Calculated properties

## Al₂Zn₂S₅ in P2₁
DFT (r2SCAN) results
volume: 20.8 Å^3/atom

## NiCaGe₂O₆ in C2/c
r2SCAN+U results
volume: 11.8 Å^3/atom